First-principles data

Ge(100)-p(2×2) (clean, buckled dimers), Si atom (in I2Si; bonded to 2 I, and to Ge of the surface) of reacted SiI4 (split into I2Si (on Ge) and 2 × I (on Ge)), adsorbed at an areal density of 0.78/nm² / HSE06 ΔSCF on r2SCAN+rVV10 geometries (remark: not checked against measurements; other products may be lower) / core-level Si 2p3/2 binding-energy shift (relative to Si bonded to 4 I in gaseous SiI4) -3.47 eV
NH4⁺-assisted cleavage by F⁻ of the Ge–Si bond in a GeH2(OH)-SiH3 cluster representing SiGe in water, associative mechanism, 3 additional explicit waters, preformed etchant complex at 1 mol/L / r2SCAN-D4/SMD//B3LYP-D4 (remark: this method missed its lab check) / Gibbs energy of the reactant complex relative to the separated reactants (25 °C) 20.0 kJ/mol / Gibbs energy of the first intermediate relative to the separated reactants (adduct, 25 °C) 29.9 kJ/mol / Gibbs energy of the second intermediate relative to the separated reactants (with the bond broken and a new group on the center, 25 °C) 129.1 kJ/mol / Gibbs energy of the third transition state relative to the separated reactants (H transfer, 25 °C) 121.8 kJ/mol / Gibbs energy of the product complex relative to the separated reactants (25 °C) 22.8 kJ/mol
[Pb(H2PO4)(H2O)4]⁺(aq) = [Pb(HPO4)(H2O)4](aq) + H⁺(aq), ligand, in any protonation state: phosphate / ωB97M-V/SMD//B3LYP-D4 with no outer waters and a literature proton hydration energy (remark: this method missed its lab check; the method's mean absolute error on like measurements is 4.1 log units) / pKa at 25 °C 3.2 / standard Gibbs energy of reaction at 25 °C 18.0 kJ/mol
Al_Mo substitutional defect at the coincidence-site interface of tetragonal-phase MoSi2(110) and N-terminated WC-structured TaN(0001), 0.71 nm² of interface per solute atom, surface cell ratio 4:9, relative rotation 0.1°, residual TaN strain 2.8% / 2.5% / r2SCAN (remark: not checked against measurements; an idealized interface, with no sites tried inside the TaN; a lower, rearranged form isn't counted; may not be fully relaxed; the host has moments that may be an artifact; the fracture surfaces are metastable) / free-surface segregation energy from a substitutional site in bulk MoSi2 (negative if bound) (solute on the TaN fracture surface) -5.96 eV
short-circuited LaNiO3(001)/ZrO2(001)/LaNiO3(001) capacitor with a polar Pca2_1 film and NiO2-terminated electrodes, 8 metal-cation planes, cubic perovskite LaNiO3 coherently strained to the film, abrupt and single-domain, polarization relative to the cubic fluorite phase / PBEsol in Quantum ESPRESSO on r2SCAN+rVV10 geometries (remark: not checked against measurements; the electrode is strained by up to 5.7%; an electrode reconstructed; sensitive to spin; carriers spilled into the film in r2SCAN+rVV10, so barriers and fields reflect a pinned band edge, not the interface) / out-of-plane electric field in the film (negative if it opposes the polarization) 0.0 MV/cm
gaseous RhCl3F3 / PBE0-D3(BJ)//ωB97X-D3(BJ) (remark: the doublet is spin-contaminated, so the true gap may be twice this; a ground state's spin is unsure; a species has a lower, rearranged form) / energy of the doublet relative to the quartet -1.6 kJ/mol
Si in Fd-3m, interstitial Al at the 90° Shockley partial, Burgers vector 1/6⟨112⟩, line along ⟨110⟩, glide plane (111), core structure: glide set, with the single-period reconstruction, one defect per 15.4 Å of line / r2SCAN (remark: this method missed its lab check; the clean core has a lower form, which was corrected for) / binding energy to the dislocation (positive if they attract, Fermi level 0.08 eV above the valence band) 0.92 eV / binding energy to the dislocation (positive if they attract, Fermi level 0.59 eV above the valence band) 1.30 eV
amorphous In-Zn mixed oxide with a molar In-to-Zn ratio of 5:1, O atom (bonded to 3 In and 1 Zn; 2.91 Å from the defect) at an O vacancy holding one H (charge +1; as H on metal; the missing O was bonded to 3 In; nearest metals In at 1.9 Å, In at 2.0 Å, In at 2.1 Å, Zn at 3.5 Å and In at 3.5 Å) / r2SCAN (remark: such values missed their lab check; a learned potential made the glass; the sign means little, as η is near 1) / quadrupole coupling C_Q of ¹⁷O 1.80 MHz / field-gradient asymmetry η 0.91